Formula  Symmetry  System  Method  Remark  Result
reaction Ti(N(CH3)2)* + H* → Ti* + HN(CH3)2* on N/Ti-terminated TiN(100)  -  -  rev-vdW-DF2  this method missed its lab check; the saddle is only one stage's, and another may be higher; DFT didn't follow the whole path  ΔE‡ from the separately adsorbed reactants 1.28 eV
amorphous In-Ga-Zn-O (In:Ga:Zn = 1:3:2)  -  O atom (neighbours Ga at 1.88 Å (which has 4 O), Ga at 1.90 Å (4 O), Zn at 1.96 Å (4 O); 3.41 Å from the defect) at an O vacancy holding one H (charge +1; as H on metal; the missing O was bonded to 1 In, 1 Ga and 2 Zn; nearest metals Ga at 1.8 Å, Zn at 1.9 Å, In at 2.4 Å, Zn at 2.6 Å and Ga at 3.6 Å)  LAK ΔSCF on r2SCAN geometries  not checked against measurements; a learned potential made the glass; without the cell's charged background, about 0.2 eV higher per unit of positive charge  O 1s BE shift vs. mean O BE of the defect-free film -0.57 eV
amorphous InGaZnO4 with a low mass density of 5.24 g cm⁻³  -  O atom (bonded to 1 In, 1 Ga and 1 Zn; 3.31 Å from the defect) at an O vacancy holding one H (charge +1; as H on metal; the missing O was bonded to 1 In, 1 Ga and 1 Zn; nearest metals Zn at 1.8 Å, In at 2.0 Å, Ga at 2.8 Å, Zn at 3.0 Å and Zn at 3.3 Å)  DFT (r2SCAN)  not checked against measurements; a learned potential made the glass; the structure isn't a minimum in HSE06; without the cell's charged background, about 0.2 eV higher per unit of positive charge; with the core hole its sign may differ  initial-state ΔBE(O 1s) vs. the O mean in the defect-free film -0.78 eV; initial-state O 1s core-level binding energy shift relative to the same atom in the defect-free structure -0.08 eV
the gas-phase dissociative ionization e⁻ + SiMe3(NiPr2) → SiMe3 + NiPr2⁺ (rearranged) + 2 e⁻  -  -  r2SCAN-D4//ωB97X-D3(BJ)  not checked against measurements  thermochemical threshold at 0 K 8.80 eV
the reaction BHOC(CH3)(CHC(CH3)(O))* → BOC(CH3)(CHC(CH3)(O))* + H* on Ir(211)  -  -  optB88-vdW//rev-vdW-DF2  not checked against measurements  reaction energy with each species adsorbed separately -0.81 eV
TiBr4/hydroxylated anatase TiO2(001), terminal OH density 4.7 nm⁻²  -  coverage 0.78 per nm², intact  ωB97M-V//r2SCAN+rVV10  not checked against measurements; the real surface's reconstruction is left out  Ead (negative values indicate attraction to the surface) -1.06 eV
loss of one H atom from adsorbed CH3CH(C)CH3 to the Al/Ni-terminated NiAl(110) surface, leaving CH3C(C)CH3* and H*  -  -  rev-vdW-DF2  -  dTS(C-H), breaking bond 1.68 angstrom; modulus of the imaginary harmonic frequency of the transition structure on a rigid slab 839 cm^-1; net QTAIM charge on the adsorbate in the transition state -1.32 e; ZPE(TS) − ZPE(reactant state) -0.17 eV
α-cristobalite SiO2(101) with 4.9 single silanols per nm²  -  etch step (*O)3Si(OCH3) + HF(g) + H2O(g) → (*O)3SiF + CH3OH(g) + H2O(g) (HF replacing OCH3, with H2O as the proton's relay), 1.63 nm² cell  r2SCAN+rVV10  -  barrier ZPE correction (referenced to the adsorbed initial state) 0.00 eV; ΔZPE (separated reactants → TS) 0.19 eV; ΔE_ZPE (coadsorption of both molecules, before reaction) 0.19 eV; ZPE(separated products) − ZPE(separated reactants) 0.06 eV
delta-Pd2Al3  #164  r2SCAN structure  PBEsol + Boltzmann transport with a constant mean free path  the same calculation in r2SCAN missed its lab check  weak-field ordinary Hall coefficient at 295 K with the magnetic field along the a axis 1.80 ×10⁻¹⁰ m³/C; low-field ordinary Hall coeff. (295 K, B ∥ c, n-type negative) 3.03 ×10⁻¹⁰ m³/C; direction-averaged initial slope dρ_H/dB of the ordinary Hall resistivity at 295 K (negative if electron-like) 2.21 ×10⁻¹⁰ m³/C
the gas-phase reaction SiMe3(acac) → SiMe2(acac) + Me  -  acac: acetylacetonato  a collision-limit estimate on ωB97M-V//PBE0-D3(BJ)  not checked against measurements  log10 of an upper bound on the high-pressure rate constant in s⁻¹ at 200 °C -3.0; log10 of an upper bound on the high-pressure rate constant in s⁻¹ at 300 °C 0.6; log10 of an upper bound on the high-pressure rate constant in s⁻¹ at 400 °C 3.2
a-In-Ga-Zn-O (In:Ga:Zn = 3:1:1) containing an H_i defect  -  168-atom sample no. 2, Fermi level at the conduction band minimum, against ½H2  hybrid DFT (HSE06)  a learned potential made the glass; not checked against measurements; the trap may ionise in a larger cell  minimum formation energy across sites in the -1 charge state (O–H configuration with two electrons trapped nearby) 0.45 eV
amorphous Al2O3 on amorphous InGaZn4O7  -  Zn atom (bonded to 1 H at 1.69 Å and 3 O at 1.92 to 1.98 Å; bonded to the added H; 1.4 Å into the amorphous InGaZn4O7 from the interface) at an O vacancy with added 2 H (charge +2; 1.4 Å into the amorphous Al2O3 from the interface) in a stack  HSE06 ΔSCF  atoms' shifts narrowly missed their lab check; one small model of the interface; includes a wider rearrangement of the stack  ΔEB(Zn 2p) referenced to the average line position inside the a-InGaZn4O7 layer without the defect 0.73 eV